DFT results

formula & symmetry & method & result \\
\hline
ErSi & Cmcm & r2SCAN meta-GGA & elastic constant (C44) 51.0 GPa; elastic constant (C55) 112 GPa; elastic constant (C66) 64.7 GPa \\
Sc$_5$Sb$_2$As & Pnma & r2SCAN meta-GGA & electrons per atom (filled shells, As 4s) 1.6; band centre from the Fermi level (filled shells, As 4s) -11.64 eV; electrons per atom (filled shells, As 4p) 4.1; band centre from the Fermi level (filled shells, As 4p) -3.59 eV \\